scalar-relativistic ωB97M-V gives the Cs + Hf system (two neutral atoms in free space) (lowest potential curve found, separated-atom asymptote set to zero) (remark: not checked against measurements; lacks spin-orbit coupling, which matters here) an interaction energy (1.2 Å apart) of 139.5 eV, an interaction energy (1.3 Å apart) of 96.20 eV, an interaction energy (1.4 Å apart) of 66.34 eV, an interaction energy (1.5 Å apart) of 45.92 eV, an interaction energy (1.6 Å apart) of 32.09 eV and an interaction energy (1.8 Å apart) of 15.59 eV. scalar-relativistic PBE0 predicts that the Cu + Ga system (two neutral atoms in free space) (lowest potential curve found, separated-atom asymptote set to zero) (remark: not checked against measurements) has an interaction energy (0.6 Å apart) of 770.3 eV, an interaction energy (0.7 Å apart) of 451.5 eV, an interaction energy (0.8 Å apart) of 268.2 eV, an interaction energy (0.9 Å apart) of 163.2 eV, an interaction energy (1 Å apart) of 98.18 eV and an interaction energy (1.1 Å apart) of 59.15 eV. scalar-relativistic PBE0 predicts that an isolated pair of neutral Cr and La atoms (lowest electronic state found, relative to the separate atoms) (remark: not checked against measurements) has an interaction energy (2.2 Å apart) of -0.845 eV. scalar-relativistic Hartree-Fock predicts that the Na + Re system (two neutral atoms in free space) (lowest potential curve found, separated-atom asymptote set to zero) (remark: not checked against measurements; lacks spin-orbit coupling, which matters here) has an interaction energy (1.5 Å apart) of 15.96 eV, an interaction energy (1.6 Å apart) of 11.60 eV, an interaction energy (1.8 Å apart) of 6.566 eV, an interaction energy (2 Å apart) of 3.950 eV, an interaction energy (2.2 Å apart) of 2.327 eV and an interaction energy (2.4 Å apart) of 1.326 eV. scalar-relativistic CCSD(T) predicts that an isolated pair of neutral Si and Xe atoms (lowest electronic state found, relative to the separate atoms) (remark: not checked against measurements) has an interaction energy (0.45 Å apart) of 1882.3 eV, an interaction energy (0.5 Å apart) of 1409.1 eV, an interaction energy (0.6 Å apart) of 847.2 eV, an interaction energy (0.7 Å apart) of 519.0 eV, an interaction energy (0.8 Å apart) of 325.5 eV and an interaction energy (0.9 Å apart) of 214.0 eV. scalar-relativistic Hartree-Fock predicts that the P + Xe system (two neutral atoms in free space) (lowest potential curve found, separated-atom asymptote set to zero) (remark: not checked against measurements) has an interaction energy (0.6 Å apart) of 898.4 eV, an interaction energy (0.7 Å apart) of 547.6 eV, an interaction energy (0.8 Å apart) of 346.8 eV, an interaction energy (0.9 Å apart) of 231.5 eV, an interaction energy (1 Å apart) of 161.1 eV and an interaction energy (1.1 Å apart) of 113.8 eV. scalar-relativistic MP2 gives the K + Rb system (two neutral atoms in free space) (lowest potential curve found, separated-atom asymptote set to zero) (remark: not checked against measurements) an interaction energy (2.6 Å apart) of 0.847 eV, an interaction energy (2.8 Å apart) of 0.404 eV, an interaction energy (3 Å apart) of 0.114 eV, an interaction energy (3.25 Å apart) of -0.127 eV and an interaction energy (3.5 Å apart) of -0.275 eV. scalar-relativistic LDA predicts that the Li + Ru system (two neutral atoms in free space) (lowest potential curve found, separated-atom asymptote set to zero) (remark: not checked against measurements) has an interaction energy (0.35 Å apart) of 799.7 eV, an interaction energy (0.4 Å apart) of 562.9 eV, an interaction energy (0.45 Å apart) of 403.4 eV, an interaction energy (0.5 Å apart) of 294.6 eV, an interaction energy (0.6 Å apart) of 165.6 eV and an interaction energy (0.7 Å apart) of 97.86 eV. scalar-relativistic ωB97M-V gives the K + Nb system (two neutral atoms in free space) (lowest potential curve found, separated-atom asymptote set to zero) (remark: not checked against measurements) an interaction energy (2 Å apart) of 2.245 eV, an interaction energy (2.2 Å apart) of 0.966 eV, an interaction energy (2.4 Å apart) of 0.250 eV and an interaction energy (2.6 Å apart) of -0.349 eV. scalar-relativistic Hartree-Fock gives the Ti + Tc system (two neutral atoms in free space) (lowest potential curve found, separated-atom asymptote set to zero) (remark: not checked against measurements) an interaction energy (1.2 Å apart) of 39.08 eV, an interaction energy (1.3 Å apart) of 24.03 eV, an interaction energy (1.4 Å apart) of 15.21 eV, an interaction energy (1.5 Å apart) of 10.27 eV, an interaction energy (1.6 Å apart) of 7.372 eV and an interaction energy (1.8 Å apart) of 3.903 eV. scalar-relativistic r2SCAN predicts that the Cu + Ba system (two neutral atoms in free space) (lowest potential curve found, separated-atom asymptote set to zero) (remark: not checked against measurements) has an interaction energy (1.3 Å apart) of 40.19 eV, an interaction energy (1.4 Å apart) of 25.72 eV, an interaction energy (1.5 Å apart) of 16.28 eV, an interaction energy (1.6 Å apart) of 10.10 eV, an interaction energy (1.8 Å apart) of 3.419 eV and an interaction energy (2 Å apart) of 0.544 eV. scalar-relativistic Hartree-Fock gives the Li + Sb system (two neutral atoms in free space) (lowest potential curve found, separated-atom asymptote set to zero) (remark: not checked against measurements) an interaction energy (0.1 Å apart) of 10197.6 eV, an interaction energy (0.125 Å apart) of 7038.7 eV, an interaction energy (0.15 Å apart) of 5136.3 eV, an interaction energy (0.2 Å apart) of 3063.2 eV, an interaction energy (0.25 Å apart) of 1964.7 eV and an interaction energy (0.3 Å apart) of 1304.5 eV. scalar-relativistic PBE0 gives the Cu + Ru system (two neutral atoms in free space) (lowest potential curve found, separated-atom asymptote set to zero) (remark: not checked against measurements) an interaction energy (2.2 Å apart) of -1.491 eV. scalar-relativistic r2SCAN predicts that the K + Ge system (two neutral atoms in free space) (lowest potential curve found, separated-atom asymptote set to zero) (remark: not checked against measurements) has an interaction energy (1.8 Å apart) of 4.835 eV, an interaction energy (2 Å apart) of 2.256 eV, an interaction energy (2.2 Å apart) of 0.495 eV, an interaction energy (2.4 Å apart) of -0.662 eV and an interaction energy (2.6 Å apart) of -1.293 eV. scalar-relativistic Hartree-Fock gives an isolated pair of neutral S and Ar atoms (lowest electronic state found, relative to the separate atoms) (remark: not checked against measurements) an interaction energy (2.8 Å apart) of 0.364 eV, an interaction energy (3 Å apart) of 0.194 eV and an interaction energy (3.25 Å apart) of 0.087 eV. scalar-relativistic PBE0 gives an isolated pair of neutral P and Y atoms (lowest electronic state found, relative to the separate atoms) (remark: not checked against measurements) an interaction energy (1.8 Å apart) of 1.152 eV, an interaction energy (2 Å apart) of -1.969 eV and an interaction energy (2.2 Å apart) of -3.049 eV. scalar-relativistic MP2 predicts that the N + V system (two neutral atoms in free space) (lowest potential curve found, separated-atom asymptote set to zero) (remark: not checked against measurements) has an interaction energy (0.35 Å apart) of 980.0 eV, an interaction energy (0.4 Å apart) of 708.6 eV, an interaction energy (0.45 Å apart) of 523.4 eV, an interaction energy (0.5 Å apart) of 386.4 eV, an interaction energy (0.6 Å apart) of 207.7 eV and an interaction energy (0.7 Å apart) of 110.1 eV. scalar-relativistic CCSD(T) predicts that the Ag + Pb system (two neutral atoms in free space) (lowest potential curve found, separated-atom asymptote set to zero) (remark: not checked against measurements) has an interaction energy (0.9 Å apart) of 517.6 eV, an interaction energy (1 Å apart) of 329.8 eV and an interaction energy (1.1 Å apart) of 215.0 eV. scalar-relativistic r2SCAN predicts that an isolated pair of neutral Ti and As atoms (lowest electronic state found, relative to the separate atoms) (remark: not checked against measurements) has an interaction energy (0.25 Å apart) of 7867.7 eV, an interaction energy (0.3 Å apart) of 5113.3 eV, an interaction energy (0.35 Å apart) of 3519.3 eV, an interaction energy (0.4 Å apart) of 2507.2 eV, an interaction energy (0.45 Å apart) of 1750.9 eV and an interaction energy (0.5 Å apart) of 1247.6 eV. scalar-relativistic LDA predicts that the S + La system (two neutral atoms in free space) (lowest potential curve found, separated-atom asymptote set to zero) (remark: not checked against measurements) has an interaction energy (0.25 Å apart) of 9294.9 eV, an interaction energy (0.3 Å apart) of 6126.4 eV, an interaction energy (0.35 Å apart) of 4114.8 eV, an interaction energy (0.4 Å apart) of 2875.1 eV, an interaction energy (0.45 Å apart) of 2083.2 eV and an interaction energy (0.5 Å apart) of 1554.6 eV. scalar-relativistic r2SCAN predicts that the N + Rb system (two neutral atoms in free space) (lowest potential curve found, separated-atom asymptote set to zero) (remark: not checked against measurements) has an interaction energy (1 Å apart) of 43.02 eV, an interaction energy (1.1 Å apart) of 25.65 eV, an interaction energy (1.2 Å apart) of 15.48 eV, an interaction energy (1.3 Å apart) of 9.518 eV, an interaction energy (1.4 Å apart) of 6.000 eV and an interaction energy (1.5 Å apart) of 3.901 eV. scalar-relativistic Hartree-Fock predicts that the Sb + W system (two neutral atoms in free space) (lowest potential curve found, separated-atom asymptote set to zero) (remark: not checked against measurements; lacks spin-orbit coupling, which matters here) has an interaction energy (1.1 Å apart) of 196.2 eV, an interaction energy (1.2 Å apart) of 131.4 eV, an interaction energy (1.3 Å apart) of 89.32 eV, an interaction energy (1.4 Å apart) of 60.92 eV, an interaction energy (1.5 Å apart) of 41.23 eV and an interaction energy (1.6 Å apart) of 27.99 eV. scalar-relativistic ωB97M-V predicts that the H + Sb system (two neutral atoms in free space) (lowest potential curve found, separated-atom asymptote set to zero) (remark: not checked against measurements) has an interaction energy (0.25 Å apart) of 675.1 eV, an interaction energy (0.3 Å apart) of 456.3 eV, an interaction energy (0.35 Å apart) of 315.8 eV, an interaction energy (0.4 Å apart) of 223.7 eV, an interaction energy (0.45 Å apart) of 162.4 eV and an interaction energy (0.5 Å apart) of 120.7 eV. scalar-relativistic r2SCAN predicts that the Kr + Rh system (two neutral atoms in free space) (lowest potential curve found, separated-atom asymptote set to zero) (remark: not checked against measurements) has an interaction energy (0.3 Å apart) of 9879.1 eV, an interaction energy (0.35 Å apart) of 6643.9 eV, an interaction energy (0.4 Å apart) of 4706.0 eV, an interaction energy (0.45 Å apart) of 3344.9 eV, an interaction energy (0.5 Å apart) of 2386.1 eV and an interaction energy (0.6 Å apart) of 1315.4 eV.